Computed values

- the reaction N2H4* → NH2NH* + H* on Ru(0001) precovered with 1.3 cod per nm², 1.59 nm² cell, cod: 1,5-cyclooctadiene: rev-vdW-DF2 N–H distance in the transition state, breaking bond 1.50 Å, absolute value of the transition-state imaginary frequency, frozen slab 1231 cm⁻¹, Q$_{ads}$^TS (Bader, net) -0.22 e, E$_{ZPE}$(TS) − E$_{ZPE}$(IS) -0.26 eV